Computed values

SnZrHfGeO<sub>8</sub> (Pm); SevenNet-l3i5 (machine-learned potential); formation energy from the elements: -2.49 eV atom⁻¹
Ta<sub>2</sub>TiSi<sub>6</sub> (C222); DFT (PBE) (remark: doubtful: it includes the strain energy of another functional's geometry); formation energy from the elements: -0.51 eV atom⁻¹
Au<sub>5</sub>CuNi<sub>6</sub> (Pmm2); DFT (PBEsol); formation energy from the elements: 0.25 eV atom⁻¹
Bi2Sb4Te9 (Cm), sheet, 1 layer; MACE-MPA-0+D3(BJ) (machine-learned potential); formation energy from the elements: -0.08 eV atom⁻¹
NiSeS (P2<sub>1</sub>/c); DFT (PBEsol); formation energy from the elements: -0.31 eV atom⁻¹
CuSc<sub>3</sub>S<sub>3</sub>Se<sub>2</sub> (P-62m); MACE-MPA-0 (machine-learned potential); formation energy from the elements: -1.19 eV atom⁻¹
NiPS<sub>3</sub> (nickel hexathiohypodiphosphate) (C2/m); SevenNet-0 (machine-learned potential) (remark: not the ground state; doubtful: it includes the strain energy of another functional's geometry); formation energy from the elements: -0.21 eV atom⁻¹
TiHf<sub>3</sub>Si<sub>8</sub> (C222); PET-OMat-S (machine-learned potential); formation energy from the elements: -0.47 eV atom⁻¹
NiCoSr<sub>2</sub>O<sub>5</sub> (P4/mmm); WC; formation energy from the elements: -2.02 eV atom⁻¹
Y4HfZrO10 (Amm2); DFT (PBE); formation energy from the elements: -3.58 eV atom⁻¹
CdAs<sub>2</sub> (cadmium diarsenide) (I4<sub>1</sub>22); DFT-LDA; formation energy from the elements: -0.03 eV atom⁻¹; vs observed: formation enthalpy -17.5 kJ/mol (tetragonal, 298 K)
Al<sub>2</sub>TeSe (R3m); r2SCAN+rVV10 (remark: doubtful: it includes the strain energy of another functional's geometry); formation energy from the elements: -0.59 eV atom⁻¹